Relaxed structures from a DFT study of an adlayer of atomic N on Al-terminated Ni2Al3(10-11)

They can include metastable forms and reference structures, such as a clean host or a free molecule. Learned potentials proposed many of the starting structures, and made any amorphous part.

A slab (Al60NNi30), relaxed in rev-vdW-DF2 with the first 50 atoms held:
91
Lattice="11.7163 0 0 -5.5533 10.3166 0 0 0 22.5" pbc="T T F"
Al 5.361 1.13 6
Al 1.908 3.193 6
Al -1.546 5.256 6
Al 6.716 7.32 6
Al 3.262 9.383 6
Al 2.685 0.572 6.107
Al 8.154 1.882 6.054
Al -0.769 2.635 6.107
Al 4.7 3.946 6.054
Al 7.493 4.698 6.107
Al 1.246 6.009 6.054
Al 4.039 6.762 6.107
Al -2.208 8.072 6.054
Al 0.585 8.825 6.107
Al 6.055 10.136 6.054
Ni 9.837 0.777 7.418
Ni 6.383 2.841 7.418
Ni 2.929 4.904 7.418
Ni -0.524 6.967 7.418
Ni -3.978 9.031 7.418
Ni 7.162 0.221 7.528
Ni 3.708 2.284 7.528
Ni 0.254 4.348 7.528
Ni -3.2 6.411 7.528
Ni 5.063 8.474 7.528
Al 2.598 0.427 8.839
Al -0.856 2.49 8.839
Al 7.407 4.553 8.839
Al 3.953 6.617 8.839
Al 0.499 8.68 8.839
Al 5.391 1.179 8.892
Al 8.184 1.932 8.946
Al 1.937 3.243 8.892
Al 4.73 3.995 8.946
Al -1.517 5.306 8.892
Al 1.276 6.059 8.946
Al 6.746 7.369 8.892
Al -2.178 8.122 8.946
Al 3.292 9.433 8.892
Al 6.085 10.185 8.946
Ni 7.074 0.074 10.257
Ni 3.62 2.138 10.257
Ni 0.166 4.201 10.257
Ni -3.287 6.264 10.257
Ni 4.975 8.328 10.257
Ni 0.945 1.582 10.366
Ni 9.207 3.645 10.366
Ni 5.753 5.708 10.366
Ni 2.299 7.771 10.366
Ni -1.155 9.835 10.366
Al 8.106 1.802 11.642
Al 4.654 3.85 11.642
Al 1.185 5.923 11.642
Al -2.255 7.992 11.642
Al 6.006 10.053 11.643
Al 2.617 0.448 11.713
Al -0.846 2.517 11.713
Al 7.424 4.571 11.714
Al 3.96 6.629 11.694
Al 0.506 8.704 11.714
Al 5.417 1.214 11.772
Al 1.96 3.281 11.767
Al -1.498 5.345 11.772
Al 6.78 7.409 11.762
Al 3.31 9.482 11.762
Ni 9.894 0.874 13.25
Ni 0.839 1.404 13.213
Ni 9.081 3.472 13.206
Ni 5.637 5.513 13.182
Ni 2.182 7.577 13.182
Ni -1.247 9.641 13.207
Ni 6.453 2.907 13.278
Ni 2.97 4.972 13.284
Ni -0.499 7.059 13.277
Ni -3.92 9.127 13.25
Al 8.026 1.576 14.438
Al 4.552 3.652 14.422
Al 1.059 5.739 14.422
Al 4.057 6.792 14.421
Al -2.417 7.814 14.438
Al 5.914 9.9 14.436
Al 2.739 0.622 14.476
Al 5.379 1.087 14.478
Al -0.751 2.706 14.476
Al 1.892 3.167 14.488
Al 7.495 4.796 14.485
Al -1.592 5.252 14.478
Al 6.601 7.374 14.453
Al 0.67 8.873 14.485
Al 3.364 9.308 14.453
N 4.981 8.338 15.071

A slab (Al60NNi30), relaxed in rev-vdW-DF2 with the first 50 atoms held:
91
Lattice="11.7163 0 0 -5.5533 10.3166 0 0 0 22.5" pbc="T T F"
Al 5.361 1.13 6
Al 1.908 3.193 6
Al -1.546 5.256 6
Al 6.716 7.32 6
Al 3.262 9.383 6
Al 2.685 0.572 6.107
Al 8.154 1.882 6.054
Al -0.769 2.635 6.107
Al 4.7 3.946 6.054
Al 7.493 4.698 6.107
Al 1.246 6.009 6.054
Al 4.039 6.762 6.107
Al -2.208 8.072 6.054
Al 0.585 8.825 6.107
Al 6.055 10.136 6.054
Ni 9.837 0.777 7.418
Ni 6.383 2.841 7.418
Ni 2.929 4.904 7.418
Ni -0.524 6.967 7.418
Ni -3.978 9.031 7.418
Ni 7.162 0.221 7.528
Ni 3.708 2.284 7.528
Ni 0.254 4.348 7.528
Ni -3.2 6.411 7.528
Ni 5.063 8.474 7.528
Al 2.598 0.427 8.839
Al -0.856 2.49 8.839
Al 7.407 4.553 8.839
Al 3.953 6.617 8.839
Al 0.499 8.68 8.839
Al 5.391 1.179 8.892
Al 8.184 1.932 8.946
Al 1.937 3.243 8.892
Al 4.73 3.995 8.946
Al -1.517 5.306 8.892
Al 1.276 6.059 8.946
Al 6.746 7.369 8.892
Al -2.178 8.122 8.946
Al 3.292 9.433 8.892
Al 6.085 10.185 8.946
Ni 7.074 0.074 10.257
Ni 3.62 2.138 10.257
Ni 0.166 4.201 10.257
Ni -3.287 6.264 10.257
Ni 4.975 8.328 10.257
Ni 0.945 1.582 10.366
Ni 9.207 3.645 10.366
Ni 5.753 5.708 10.366
Ni 2.299 7.771 10.366
Ni -1.155 9.835 10.366
Al 4.657 3.867 11.64
Al 6.006 10.06 11.64
Al 2.594 0.435 11.708
Al 8.077 1.754 11.669
Al -0.798 2.514 11.72
Al 7.4 4.616 11.72
Al -1.477 5.372 11.734
Al 1.205 5.921 11.657
Al 3.962 6.617 11.709
Al -2.265 7.994 11.657
Al 0.526 8.725 11.742
Al 5.389 1.224 11.764
Al 1.974 3.273 11.793
Al 6.755 7.417 11.792
Al 3.332 9.453 11.764
Ni 9.122 3.503 12.938
Ni 9.869 0.854 13.241
Ni 6.436 2.905 13.241
Ni 2.194 7.593 13.215
Ni -1.262 9.658 13.215
Ni 0.809 1.372 13.276
Ni 2.986 4.991 13.292
Ni 5.633 5.489 13.276
Ni -0.473 7.052 13.26
Ni -3.928 9.121 13.292
Al 2.798 0.744 14.438
Al 4.47 3.525 14.372
Al 4.137 6.943 14.439
Al 5.794 9.733 14.373
Al 5.536 1.045 14.456
Al -0.862 2.647 14.523
Al 1.763 3.227 14.508
Al 7.547 4.622 14.524
Al -1.549 5.255 14.451
Al 1.093 5.766 14.458
Al 6.815 7.208 14.508
Al -2.349 7.823 14.459
Al 3.105 9.497 14.456
Al 8.188 1.939 14.556
Al 0.567 8.794 14.556
N 9.214 3.657 15.083

A slab (Al60N3Ni30), relaxed in rev-vdW-DF2 with the first 50 atoms held:
93
Lattice="11.7163 0 0 -5.5533 10.3166 0 0 0 22.5" pbc="T T F"
Al 5.361 1.13 6
Al 1.908 3.193 6
Al -1.546 5.256 6
Al 6.716 7.32 6
Al 3.262 9.383 6
Al 2.685 0.572 6.107
Al 8.154 1.882 6.054
Al -0.769 2.635 6.107
Al 4.7 3.946 6.054
Al 7.493 4.698 6.107
Al 1.246 6.009 6.054
Al 4.039 6.762 6.107
Al -2.208 8.072 6.054
Al 0.585 8.825 6.107
Al 6.055 10.136 6.054
Ni 9.837 0.777 7.418
Ni 6.383 2.841 7.418
Ni 2.929 4.904 7.418
Ni -0.524 6.967 7.418
Ni -3.978 9.031 7.418
Ni 7.162 0.221 7.528
Ni 3.708 2.284 7.528
Ni 0.254 4.348 7.528
Ni -3.2 6.411 7.528
Ni 5.063 8.474 7.528
Al 2.598 0.427 8.839
Al -0.856 2.49 8.839
Al 7.407 4.553 8.839
Al 3.953 6.617 8.839
Al 0.499 8.68 8.839
Al 5.391 1.179 8.892
Al 8.184 1.932 8.946
Al 1.937 3.243 8.892
Al 4.73 3.995 8.946
Al -1.517 5.306 8.892
Al 1.276 6.059 8.946
Al 6.746 7.369 8.892
Al -2.178 8.122 8.946
Al 3.292 9.433 8.892
Al 6.085 10.185 8.946
Ni 7.074 0.074 10.257
Ni 3.62 2.138 10.257
Ni 0.166 4.201 10.257
Ni -3.287 6.264 10.257
Ni 4.975 8.328 10.257
Ni 0.945 1.582 10.366
Ni 9.207 3.645 10.366
Ni 5.753 5.708 10.366
Ni 2.299 7.771 10.366
Ni -1.155 9.835 10.366
Al 4.657 3.86 11.639
Al 1.189 5.933 11.639
Al 5.996 10.04 11.638
Al 2.613 0.422 11.684
Al 8.089 1.805 11.652
Al -0.867 2.5 11.683
Al 7.427 4.573 11.718
Al 3.958 6.626 11.682
Al -2.246 7.979 11.652
Al 0.506 8.708 11.718
Al 5.417 1.213 11.783
Al 1.961 3.287 11.772
Al -1.504 5.347 11.781
Al 6.78 7.402 11.772
Al 3.301 9.482 11.77
Ni 0.825 1.381 13.144
Ni 9.095 3.468 13.195
Ni 2.997 5.014 13.227
Ni 5.669 5.514 13.188
Ni 2.167 7.606 13.187
Ni -1.258 9.654 13.196
Ni 9.859 0.879 13.27
Ni 6.441 2.93 13.276
Ni -0.472 7.059 13.276
Ni -3.897 9.098 13.271
Al 2.678 0.649 14.408
Al -0.698 2.666 14.406
Al 4.512 3.712 14.43
Al 1.132 5.73 14.429
Al 4.056 6.792 14.41
Al 5.909 9.89 14.416
Al 5.234 1.193 14.479
Al 7.975 1.624 14.469
Al 1.91 3.193 14.476
Al 7.546 4.764 14.51
Al -1.428 5.172 14.477
Al 6.62 7.359 14.476
Al -2.353 7.79 14.468
Al 0.613 8.904 14.51
Al 3.341 9.318 14.474
N 3.584 2.174 15.086
N 0.217 4.185 15.087
N 4.979 8.333 15.066

A slab (Al60N3Ni30), relaxed in rev-vdW-DF2 with the first 50 atoms held:
93
Lattice="11.7163 0 0 -5.5533 10.3166 0 0 0 22.5" pbc="T T F"
Al 5.361 1.13 6
Al 1.908 3.193 6
Al -1.546 5.256 6
Al 6.716 7.32 6
Al 3.262 9.383 6
Al 2.685 0.572 6.107
Al 8.154 1.882 6.054
Al -0.769 2.635 6.107
Al 4.7 3.946 6.054
Al 7.493 4.698 6.107
Al 1.246 6.009 6.054
Al 4.039 6.762 6.107
Al -2.208 8.072 6.054
Al 0.585 8.825 6.107
Al 6.055 10.136 6.054
Ni 9.837 0.777 7.418
Ni 6.383 2.841 7.418
Ni 2.929 4.904 7.418
Ni -0.524 6.967 7.418
Ni -3.978 9.031 7.418
Ni 7.162 0.221 7.528
Ni 3.708 2.284 7.528
Ni 0.254 4.348 7.528
Ni -3.2 6.411 7.528
Ni 5.063 8.474 7.528
Al 2.598 0.427 8.839
Al -0.856 2.49 8.839
Al 7.407 4.553 8.839
Al 3.953 6.617 8.839
Al 0.499 8.68 8.839
Al 5.391 1.179 8.892
Al 8.184 1.932 8.946
Al 1.937 3.243 8.892
Al 4.73 3.995 8.946
Al -1.517 5.306 8.892
Al 1.276 6.059 8.946
Al 6.746 7.369 8.892
Al -2.178 8.122 8.946
Al 3.292 9.433 8.892
Al 6.085 10.185 8.946
Ni 7.074 0.074 10.257
Ni 3.62 2.138 10.257
Ni 0.166 4.201 10.257
Ni -3.287 6.264 10.257
Ni 4.975 8.328 10.257
Ni 0.945 1.582 10.366
Ni 9.207 3.645 10.366
Ni 5.753 5.708 10.366
Ni 2.299 7.771 10.366
Ni -1.155 9.835 10.366
Al 8.101 1.78 11.647
Al 4.635 3.85 11.647
Al 1.18 5.936 11.646
Al -2.251 7.999 11.63
Al 6.022 10.042 11.646
Al 2.614 0.451 11.711
Al -0.851 2.492 11.688
Al 7.402 4.545 11.673
Al 3.953 6.622 11.688
Al 0.513 8.705 11.711
Al 5.411 1.213 11.775
Al 1.959 3.283 11.773
Al -1.502 5.349 11.788
Al 6.776 7.403 11.788
Al 3.317 9.472 11.773
Ni 9.069 3.456 13.143
Ni 5.653 5.497 13.143
Ni 0.823 1.413 13.207
Ni -0.479 7.095 13.231
Ni 2.209 7.584 13.207
Ni -3.888 9.131 13.231
Ni -1.254 9.668 13.191
Ni 9.907 0.851 13.279
Ni 6.422 2.905 13.289
Ni 2.961 5 13.279
Al 8.026 1.594 14.44
Al -0.808 2.733 14.412
Al 4.508 3.696 14.44
Al 7.541 4.778 14.387
Al 1.023 5.797 14.435
Al 4.144 6.774 14.413
Al -2.37 7.8 14.423
Al 5.974 9.839 14.435
Al 2.687 0.643 14.492
Al 5.343 1.099 14.492
Al 1.747 3.276 14.487
Al -1.575 5.277 14.485
Al 6.748 7.304 14.484
Al 0.647 8.86 14.491
Al 3.411 9.281 14.487
N 0.104 4.254 15.092
N -3.28 6.275 15.097
N 5.052 8.298 15.091

A slab (Al60N5Ni30), relaxed in rev-vdW-DF2 with the first 50 atoms held:
95
Lattice="11.7163 0 0 -5.5533 10.3166 0 0 0 22.5" pbc="T T F"
Al 5.361 1.13 6
Al 1.908 3.193 6
Al -1.546 5.256 6
Al 6.716 7.32 6
Al 3.262 9.383 6
Al 2.685 0.572 6.107
Al 8.154 1.882 6.054
Al -0.769 2.635 6.107
Al 4.7 3.946 6.054
Al 7.493 4.698 6.107
Al 1.246 6.009 6.054
Al 4.039 6.762 6.107
Al -2.208 8.072 6.054
Al 0.585 8.825 6.107
Al 6.055 10.136 6.054
Ni 9.837 0.777 7.418
Ni 6.383 2.841 7.418
Ni 2.929 4.904 7.418
Ni -0.524 6.967 7.418
Ni -3.978 9.031 7.418
Ni 7.162 0.221 7.528
Ni 3.708 2.284 7.528
Ni 0.254 4.348 7.528
Ni -3.2 6.411 7.528
Ni 5.063 8.474 7.528
Al 2.598 0.427 8.839
Al -0.856 2.49 8.839
Al 7.407 4.553 8.839
Al 3.953 6.617 8.839
Al 0.499 8.68 8.839
Al 5.391 1.179 8.892
Al 8.184 1.932 8.946
Al 1.937 3.243 8.892
Al 4.73 3.995 8.946
Al -1.517 5.306 8.892
Al 1.276 6.059 8.946
Al 6.746 7.369 8.892
Al -2.178 8.122 8.946
Al 3.292 9.433 8.892
Al 6.085 10.185 8.946
Ni 7.074 0.074 10.257
Ni 3.62 2.138 10.257
Ni 0.166 4.201 10.257
Ni -3.287 6.264 10.257
Ni 4.975 8.328 10.257
Ni 0.945 1.582 10.366
Ni 9.207 3.645 10.366
Ni 5.753 5.708 10.366
Ni 2.299 7.771 10.366
Ni -1.155 9.835 10.366
Al 8.1 1.792 11.639
Al 4.648 3.856 11.637
Al 1.193 5.92 11.638
Al -2.261 7.982 11.639
Al 6.002 10.046 11.637
Al 2.595 0.421 11.675
Al -0.86 2.484 11.675
Al 7.404 4.548 11.676
Al 3.949 6.61 11.674
Al 0.496 8.675 11.676
Al 5.41 1.21 11.806
Al 1.956 3.275 11.805
Al -1.498 5.337 11.806
Al 6.764 7.4 11.806
Al 3.311 9.464 11.805
Ni 0.833 1.394 13.157
Ni 9.095 3.457 13.157
Ni 5.642 5.521 13.157
Ni 2.188 7.585 13.157
Ni -1.267 9.648 13.157
Ni 9.9 0.882 13.252
Ni 6.446 2.945 13.251
Ni 2.993 5.009 13.251
Ni -0.461 7.072 13.252
Ni -3.915 9.135 13.251
Al 2.73 0.649 14.39
Al 7.984 1.597 14.414
Al -0.721 2.711 14.39
Al 4.529 3.66 14.413
Al 7.54 4.775 14.391
Al 1.077 5.722 14.413
Al 4.087 6.839 14.39
Al -2.377 7.786 14.414
Al 0.632 8.903 14.392
Al 5.884 9.848 14.413
Al 5.359 1.127 14.518
Al 1.907 3.189 14.518
Al -1.546 5.252 14.518
Al 6.716 7.315 14.518
Al 3.261 9.38 14.517
N 7.078 0.08 15.101
N 3.623 2.144 15.1
N 0.173 4.205 15.1
N -3.282 6.27 15.101
N 4.981 8.332 15.1

A slab (Al60N5Ni30), relaxed in rev-vdW-DF2 with the first 50 atoms held:
95
Lattice="11.7163 0 0 -5.5533 10.3166 0 0 0 22.5" pbc="T T F"
Al 5.361 1.13 6
Al 1.908 3.193 6
Al -1.546 5.256 6
Al 6.716 7.32 6
Al 3.262 9.383 6
Al 2.685 0.572 6.107
Al 8.154 1.882 6.054
Al -0.769 2.635 6.107
Al 4.7 3.946 6.054
Al 7.493 4.698 6.107
Al 1.246 6.009 6.054
Al 4.039 6.762 6.107
Al -2.208 8.072 6.054
Al 0.585 8.825 6.107
Al 6.055 10.136 6.054
Ni 9.837 0.777 7.418
Ni 6.383 2.841 7.418
Ni 2.929 4.904 7.418
Ni -0.524 6.967 7.418
Ni -3.978 9.031 7.418
Ni 7.162 0.221 7.528
Ni 3.708 2.284 7.528
Ni 0.254 4.348 7.528
Ni -3.2 6.411 7.528
Ni 5.063 8.474 7.528
Al 2.598 0.427 8.839
Al -0.856 2.49 8.839
Al 7.407 4.553 8.839
Al 3.953 6.617 8.839
Al 0.499 8.68 8.839
Al 5.391 1.179 8.892
Al 8.184 1.932 8.946
Al 1.937 3.243 8.892
Al 4.73 3.995 8.946
Al -1.517 5.306 8.892
Al 1.276 6.059 8.946
Al 6.746 7.369 8.892
Al -2.178 8.122 8.946
Al 3.292 9.433 8.892
Al 6.085 10.185 8.946
Ni 7.074 0.074 10.257
Ni 3.62 2.138 10.257
Ni 0.166 4.201 10.257
Ni -3.287 6.264 10.257
Ni 4.975 8.328 10.257
Ni 0.945 1.582 10.366
Ni 9.207 3.645 10.366
Ni 5.753 5.708 10.366
Ni 2.299 7.771 10.366
Ni -1.155 9.835 10.366
Al 8.12 1.8 11.634
Al 4.653 3.857 11.638
Al -2.263 7.988 11.638
Al 5.998 10.066 11.634
Al 2.604 0.43 11.683
Al -0.841 2.515 11.732
Al 7.407 4.56 11.683
Al 1.161 5.866 11.668
Al 3.981 6.619 11.69
Al 0.487 8.706 11.69
Al 5.419 1.221 11.793
Al 1.966 3.265 11.785
Al -1.511 5.342 11.785
Al 6.769 7.414 11.793
Al 3.322 9.482 11.832
Ni 2.184 7.578 12.921
Ni 0.831 1.413 13.198
Ni 6.471 2.952 13.238
Ni 9.112 3.465 13.198
Ni 2.976 4.984 13.241
Ni 5.602 5.54 13.193
Ni -0.476 7.046 13.241
Ni -3.922 9.16 13.238
Ni -1.231 9.621 13.193
Ni 9.889 0.864 13.272
Al 2.771 0.622 14.399
Al 7.984 1.585 14.401
Al 4.582 3.653 14.409
Al 7.497 4.798 14.399
Al -2.409 7.829 14.409
Al 5.873 9.845 14.401
Al 5.392 1.1 14.495
Al -0.752 2.664 14.538
Al 1.991 3.165 14.502
Al -1.611 5.317 14.502
Al 3.976 6.837 14.523
Al 6.675 7.332 14.495
Al 0.682 8.805 14.523
Al 1.242 6.002 14.57
Al 3.245 9.355 14.758
N 2.243 7.677 14.995
N 7.047 0.106 15.091
N 3.648 2.148 15.083
N -3.292 6.293 15.083
N 5.015 8.319 15.091

A slab (Al60N5Ni30), relaxed in rev-vdW-DF2 with the first 50 atoms held:
95
Lattice="11.7163 0 0 -5.5533 10.3166 0 0 0 22.5" pbc="T T F"
Al 5.361 1.13 6
Al 1.908 3.193 6
Al -1.546 5.256 6
Al 6.716 7.32 6
Al 3.262 9.383 6
Al 2.685 0.572 6.107
Al 8.154 1.882 6.054
Al -0.769 2.635 6.107
Al 4.7 3.946 6.054
Al 7.493 4.698 6.107
Al 1.246 6.009 6.054
Al 4.039 6.762 6.107
Al -2.208 8.072 6.054
Al 0.585 8.825 6.107
Al 6.055 10.136 6.054
Ni 9.837 0.777 7.418
Ni 6.383 2.841 7.418
Ni 2.929 4.904 7.418
Ni -0.524 6.967 7.418
Ni -3.978 9.031 7.418
Ni 7.162 0.221 7.528
Ni 3.708 2.284 7.528
Ni 0.254 4.348 7.528
Ni -3.2 6.411 7.528
Ni 5.063 8.474 7.528
Al 2.598 0.427 8.839
Al -0.856 2.49 8.839
Al 7.407 4.553 8.839
Al 3.953 6.617 8.839
Al 0.499 8.68 8.839
Al 5.391 1.179 8.892
Al 8.184 1.932 8.946
Al 1.937 3.243 8.892
Al 4.73 3.995 8.946
Al -1.517 5.306 8.892
Al 1.276 6.059 8.946
Al 6.746 7.369 8.892
Al -2.178 8.122 8.946
Al 3.292 9.433 8.892
Al 6.085 10.185 8.946
Ni 7.074 0.074 10.257
Ni 3.62 2.138 10.257
Ni 0.166 4.201 10.257
Ni -3.287 6.264 10.257
Ni 4.975 8.328 10.257
Ni 0.945 1.582 10.366
Ni 9.207 3.645 10.366
Ni 5.753 5.708 10.366
Ni 2.299 7.771 10.366
Ni -1.155 9.835 10.366
Al 8.111 1.781 11.645
Al 4.667 3.846 11.643
Al -2.284 7.998 11.642
Al 5.984 10.051 11.643
Al 2.596 0.432 11.683
Al -0.811 2.566 11.726
Al 7.412 4.554 11.683
Al 1.183 5.905 11.667
Al 3.939 6.605 11.664
Al 0.494 8.663 11.664
Al 5.422 1.211 11.793
Al 1.968 3.283 11.781
Al -1.501 5.355 11.784
Al 6.753 7.414 11.794
Al 3.292 9.438 11.835
Ni 9.902 0.884 13.01
Ni 0.839 1.418 13.168
Ni 9.113 3.475 13.17
Ni 5.612 5.53 13.157
Ni 2.188 7.587 13.153
Ni -1.245 9.627 13.157
Ni 6.513 2.922 13.281
Ni 2.977 4.993 13.278
Ni -0.466 7.05 13.28
Ni -3.967 9.183 13.279
Al 2.778 0.606 14.403
Al 4.592 3.637 14.412
Al 7.479 4.797 14.404
Al 4.075 6.892 14.36
Al -2.426 7.83 14.41
Al 0.683 8.918 14.361
Al 5.435 1.114 14.493
Al 1.982 3.111 14.496
Al -1.65 5.28 14.498
Al 1.105 5.773 14.486
Al 6.672 7.374 14.495
Al 8.13 1.637 14.57
Al -0.846 2.505 14.596
Al 5.853 9.994 14.569
Al 3.312 9.465 14.69
N 7.104 0.1 15.076
N 9.887 0.855 15.109
N 3.652 2.128 15.084
N -3.312 6.289 15.083
N 4.987 8.363 15.076

A slab (Al60N8Ni30), relaxed in rev-vdW-DF2 with the first 50 atoms held:
98
Lattice="11.7163 0 0 -5.5533 10.3166 0 0 0 22.5" pbc="T T F"
Al 5.361 1.13 6
Al 1.908 3.193 6
Al -1.546 5.256 6
Al 6.716 7.32 6
Al 3.262 9.383 6
Al 2.685 0.572 6.107
Al 8.154 1.882 6.054
Al -0.769 2.635 6.107
Al 4.7 3.946 6.054
Al 7.493 4.698 6.107
Al 1.246 6.009 6.054
Al 4.039 6.762 6.107
Al -2.208 8.072 6.054
Al 0.585 8.825 6.107
Al 6.055 10.136 6.054
Ni 9.837 0.777 7.418
Ni 6.383 2.841 7.418
Ni 2.929 4.904 7.418
Ni -0.524 6.967 7.418
Ni -3.978 9.031 7.418
Ni 7.162 0.221 7.528
Ni 3.708 2.284 7.528
Ni 0.254 4.348 7.528
Ni -3.2 6.411 7.528
Ni 5.063 8.474 7.528
Al 2.598 0.427 8.839
Al -0.856 2.49 8.839
Al 7.407 4.553 8.839
Al 3.953 6.617 8.839
Al 0.499 8.68 8.839
Al 5.391 1.179 8.892
Al 8.184 1.932 8.946
Al 1.937 3.243 8.892
Al 4.73 3.995 8.946
Al -1.517 5.306 8.892
Al 1.276 6.059 8.946
Al 6.746 7.369 8.892
Al -2.178 8.122 8.946
Al 3.292 9.433 8.892
Al 6.085 10.185 8.946
Ni 7.074 0.074 10.257
Ni 3.62 2.138 10.257
Ni 0.166 4.201 10.257
Ni -3.287 6.264 10.257
Ni 4.975 8.328 10.257
Ni 0.945 1.582 10.366
Ni 9.207 3.645 10.366
Ni 5.753 5.708 10.366
Ni 2.299 7.771 10.366
Ni -1.155 9.835 10.366
Al 4.621 3.883 11.631
Al 2.589 0.473 11.704
Al 8.098 1.796 11.653
Al -0.86 2.446 11.699
Al 7.403 4.553 11.678
Al 1.169 5.89 11.655
Al 3.998 6.644 11.711
Al -2.277 7.936 11.652
Al 0.526 8.729 11.671
Al 6.028 10.034 11.652
Al 5.412 1.255 11.805
Al 1.947 3.273 11.811
Al -1.512 5.299 11.839
Al 6.771 7.389 11.806
Al 3.346 9.495 11.782
Ni -0.456 7.083 13.021
Ni 2.197 7.608 12.957
Ni -1.268 9.657 12.958
Ni 0.817 1.351 13.247
Ni 6.409 2.973 13.249
Ni 9.114 3.442 13.179
Ni 5.656 5.511 13.167
Ni -3.888 9.131 13.204
Ni 2.988 5.076 13.256
Ni 9.867 0.84 13.355
Al 7.895 1.664 14.44
Al -0.684 2.804 14.398
Al 4.497 3.678 14.407
Al 7.629 4.801 14.377
Al 1.891 3.271 14.505
Al 6.906 7.269 14.514
Al 5.815 9.702 14.452
Al 2.702 0.544 14.603
Al 4.013 6.891 14.616
Al 2.963 9.488 14.581
Al 5.259 1.063 14.658
Al -1.43 5.395 14.712
Al 1.178 6.01 14.704
Al -2.184 7.958 14.688
Al 0.448 8.741 14.914
N 2.272 7.75 14.989
N -1.309 9.715 14.997
N 6.932 0.143 15.074
N 3.551 2.186 15.057
N 0.249 4.304 15.085
N -3.178 6.305 15.091
N -0.458 7.044 15.056
N 5.331 8.065 15.177

A slab (Al60N8Ni30), relaxed in rev-vdW-DF2 with the first 50 atoms held:
98
Lattice="11.7163 0 0 -5.5533 10.3166 0 0 0 22.5" pbc="T T F"
Al 5.361 1.13 6
Al 1.908 3.193 6
Al -1.546 5.256 6
Al 6.716 7.32 6
Al 3.262 9.383 6
Al 2.685 0.572 6.107
Al 8.154 1.882 6.054
Al -0.769 2.635 6.107
Al 4.7 3.946 6.054
Al 7.493 4.698 6.107
Al 1.246 6.009 6.054
Al 4.039 6.762 6.107
Al -2.208 8.072 6.054
Al 0.585 8.825 6.107
Al 6.055 10.136 6.054
Ni 9.837 0.777 7.418
Ni 6.383 2.841 7.418
Ni 2.929 4.904 7.418
Ni -0.524 6.967 7.418
Ni -3.978 9.031 7.418
Ni 7.162 0.221 7.528
Ni 3.708 2.284 7.528
Ni 0.254 4.348 7.528
Ni -3.2 6.411 7.528
Ni 5.063 8.474 7.528
Al 2.598 0.427 8.839
Al -0.856 2.49 8.839
Al 7.407 4.553 8.839
Al 3.953 6.617 8.839
Al 0.499 8.68 8.839
Al 5.391 1.179 8.892
Al 8.184 1.932 8.946
Al 1.937 3.243 8.892
Al 4.73 3.995 8.946
Al -1.517 5.306 8.892
Al 1.276 6.059 8.946
Al 6.746 7.369 8.892
Al -2.178 8.122 8.946
Al 3.292 9.433 8.892
Al 6.085 10.185 8.946
Ni 7.074 0.074 10.257
Ni 3.62 2.138 10.257
Ni 0.166 4.201 10.257
Ni -3.287 6.264 10.257
Ni 4.975 8.328 10.257
Ni 0.945 1.582 10.366
Ni 9.207 3.645 10.366
Ni 5.753 5.708 10.366
Ni 2.299 7.771 10.366
Ni -1.155 9.835 10.366
Al 4.643 3.853 11.643
Al 6.002 10.061 11.64
Al 2.585 0.482 11.687
Al 8.077 1.761 11.665
Al -0.804 2.491 11.719
Al 7.432 4.637 11.713
Al 1.233 5.927 11.678
Al 3.954 6.651 11.698
Al -2.295 7.931 11.68
Al 0.535 8.666 11.722
Al 5.404 1.217 11.805
Al 1.965 3.285 11.821
Al -1.441 5.35 11.78
Al 6.751 7.429 11.775
Al 3.343 9.47 11.757
Ni 9.113 3.472 12.938
Ni -1.279 9.634 12.927
Ni 6.437 2.963 13.03
Ni 5.67 5.52 13.128
Ni 0.83 1.35 13.237
Ni -3.923 9.167 13.175
Ni 9.893 0.922 13.297
Ni 3.062 5.058 13.282
Ni -0.484 7.027 13.305
Ni 2.143 7.63 13.315
Al 1.014 5.608 14.448
Al 4.144 6.974 14.435
Al 2.967 9.655 14.387
Al 5.822 9.789 14.444
Al 2.819 0.565 14.502
Al 2.022 3.117 14.514
Al 4.663 3.721 14.527
Al 6.84 7.265 14.474
Al -0.804 2.786 14.602
Al -1.796 5.421 14.603
Al -2.307 8.048 14.591
Al 0.44 8.989 14.559
Al 7.999 1.944 14.675
Al 7.442 4.616 14.752
N 9.185 3.646 14.951
N -1.245 9.773 15.05
N 7.02 0.253 15.104
Al 5.364 1.241 15.128
N 3.652 2.189 15.091
N 6.378 2.991 15.142
N -3.349 6.359 15.134
N 0.478 3.991 15.185
N 5.333 8.17 15.18
